Within r²SCAN (VASP, relaxed), Si-site As at the junction of amorphous Ti0.50(Si,Ge)0.50 with Si0.5Ge0.5 (wide sample no. 1, plane 2, site no. 1, local environment: 3 Ge, 1 Si) is found to have a segregation energy with respect to a bulk site of -0.975 eV, a ΔΦ_Bn of -0.177 eV and a volume change on adding the dopant of 1.84 Å^3.
Si0.5Ge0.5 contacted by an amorphous Ti0.50(Si,Ge)0.50 film incorporating boron on silicon site 2 (adjacent to 2 Ti, 3 Ge and 2 Si, sample 1) was studied in PET-MAD (a learned potential, unrelaxed), where its segregation energy with respect to a bulk site equals -0.364 eV.
In for Si in plane 3 (site 4, with 4 Si as neighbours) at a contact of amorphous Ti0.50Si0.50 on Si, sample 17 was studied in r²SCAN (VASP, relaxed), where its segregation energy with respect to a bulk site equals -1.57 eV, its ΔΦ_Bn equals 0.340 eV and its volume change on adding the dopant equals 4.92 Å^3.
an amorphous Ti0.50Si0.50 contact on Si (wide sample 4) with B in place of the Si atom at site 1 in the film (adjacent to 2 Ti and 4 Si) was studied in HSE06 + spin-orbit coupling, where its segregation energy with respect to a bulk site equals -1.35 eV and its ΔΦ_Bn equals 0.00805 eV.
Within PET-MAD (a learned potential, unrelaxed), substitutional Ga on Ge site 3 of plane 4, with 1 Ge and 3 Si nearest neighbors, in sample 2 of an amorphous Ti0.50(Si,Ge)0.50 contact to Si0.5Ge0.5 is found to have a segregation energy with respect to a bulk site of -0.00879 eV.
Within PET-MAD (a learned potential, unrelaxed), S for Ge in the film (site 1, with 1 Ti and 4 Ge as neighbours) at a contact of amorphous Ti0.50Ge0.50 on Ge, sample 4 is found to have a segregation energy with respect to a bulk site of -1.03 eV.
Within r²SCAN (VASP, relaxed, spin orbit: False), Sb for Si in plane 3 (site 4, with 4 Si as neighbours) at a contact of amorphous Ti0.50Si0.50 on Si, sample 14 is found to have a segregation energy with respect to a bulk site of -0.726 eV, a ΔΦ_Bn of -0.09 eV and a volume change on adding the dopant of 10.0 Å^3.
Sb replacing Si in the amorphous Ti0.50(Si,Ge)0.50 contact film on Si0.5Ge0.5 (site 11, 7 Ti and 3 Si neighbors, wide sample 3) was studied in r²SCAN (VASP, relaxed), where its segregation energy with respect to a bulk site equals -1.22 eV, its ΔΦ_Bn equals -0.0224 eV and its volume change on adding the dopant equals 6.56 Å^3.
the Al-for-Ge substitution on the amorphous side of the Ti0.33(Si,Ge)0.67/Si0.5Ge0.5 junction (sample 4, site 4, local environment: 2 Ti, 3 Ge, 1 Si) was studied in PET-MAD (a learned potential, unrelaxed), where its segregation energy with respect to a bulk site equals -0.545 eV.
Within PET-MAD (a learned potential, unrelaxed), a-Ti0.50(Si,Ge)0.50/Si0.5Ge0.5 (wide contact sample 3, dopant: S on Ge, plane 4, site 5, NN: 1 Ge, 3 Si) is found to have a segregation energy with respect to a bulk site of -0.465 eV.
Within r²SCAN (VASP, relaxed, force limit: 0.01), Se for Si in the film (site 19, with 7 Ti, 1 Ge and 1 Si as neighbours) at a contact of amorphous Ti0.50(Si,Ge)0.50 on Si0.5Ge0.5, wide sample 2 is found to have a segregation energy with respect to a bulk site of -1.85 eV, a ΔΦ_Bn of -0.0179 eV and a volume change on adding the dopant of 3.78 Å^3.
As for Ge in plane 3 (site 1, with 4 Ge as neighbours) at a contact of amorphous Ti0.50Ge0.50 on Ge, sample 2 was studied in r²SCAN (VASP, unrelaxed), where its segregation energy with respect to a bulk site equals -0.412 eV and its ΔΦ_Bn equals -0.516 eV.
an amorphous Ti0.50Si0.50 contact on Si (wide sample 4) with Se in place of the Si atom at site 2 in the film (adjacent to 5 Ti and 2 Si) was studied in HSE06 + spin-orbit coupling, where its segregation energy with respect to a bulk site equals -1.68 eV and its ΔΦ_Bn equals 0.0035 eV.
Within HSE06 + spin-orbit coupling, the S impurity occupying Si site 5 in the amorphous Ti0.50Si0.50 contact film on Si (sample 3, neighbouring atoms: 8 Ti and 1 Si) is found to have a segregation energy with respect to a bulk site of -3.28 eV and a ΔΦ_Bn of 0.198 eV.
Within r²SCAN (VASP, relaxed), As for Si in plane 3 (site 1, with 2 Ge and 2 Si as neighbours) at a contact of amorphous Ni0.50(Si,Ge)0.50 on Si0.5Ge0.5, sample 1 is found to have a segregation energy with respect to a bulk site of -0.581 eV, a ΔΦ_Bn of -0.529 eV and a volume change on adding the dopant of 3.90 Å^3.
Al_Si at the a-Mo0.33Si0.67/Si contact (plane 4, site 1, 4 Si neighbours, sample 1) was studied in r²SCAN (VASP, relaxed), where its segregation energy with respect to a bulk site equals -0.406 eV, its ΔΦ_Bn equals 0.594 eV and its volume change on adding the dopant equals 1.62 Å^3.
substitutional P on Si site 3 of plane 5, with 4 Si nearest neighbors, in wide sample 3 of an amorphous Ti0.50Si0.50 contact to Si was studied in HSE06 + spin-orbit coupling, where its segregation energy with respect to a bulk site equals -0.349 eV and its ΔΦ_Bn equals -0.387 eV.
Within PET-MAD (a learned potential, unrelaxed), Sn_Si at the a-Co0.50Si0.50/Si contact (plane 5, site 3, 4 Si neighbours, sample 2) is found to have a segregation energy with respect to a bulk site of -0.0834 eV.
substitutional P on Si site 1 (2 Pt and 2 Si neighbors) in layer 1 of the a-Pt0.50Si0.50/Si interface (sample 3) was studied in PET-MAD (a learned potential, unrelaxed), where its segregation energy with respect to a bulk site equals -0.447 eV.
Within r²SCAN (VASP, relaxed), substitutional As on Si site 3 of plane 5, with 4 Si nearest neighbors, in wide sample 1 of an amorphous Ti0.50Si0.50 contact to Si is found to have a segregation energy with respect to a bulk site of -0.268 eV, a ΔΦ_Bn of -0.308 eV and a volume change on adding the dopant of -2.83 Å^3.
Within HSE06 + spin-orbit coupling, substitutional P on Si site 3 (2 Ni and 2 Si neighbors) in layer 1 of the a-Ni0.50Si0.50/Si interface (sample 2) is found to have a segregation energy with respect to a bulk site of -0.783 eV and a ΔΦ_Bn of -0.153 eV.
Within PET-MAD (a learned potential, unrelaxed), P for Ge in plane 4 (site 3, with 1 Ge and 3 Si as neighbours) at a contact of amorphous Ti0.50(Si,Ge)0.50 on Si0.5Ge0.5, sample 6 is found to have a segregation energy with respect to a bulk site of -0.128 eV.
As_Si at the a-Co0.50Si0.50/Si contact (plane 4, site 1, 4 Si neighbours, sample 1) was studied in HSE06 + spin-orbit coupling, where its segregation energy with respect to a bulk site equals -0.841 eV and its ΔΦ_Bn equals -0.654 eV.
Within HSE06 + spin-orbit coupling, substitutional Ga on Si site 3 (2 Ti and 4 Si neighbors) in layer 1 of the a-Ti0.33Si0.67/Si interface (sample 2) is found to have a segregation energy with respect to a bulk site of -1.37 eV and a ΔΦ_Bn of 0.0609 eV.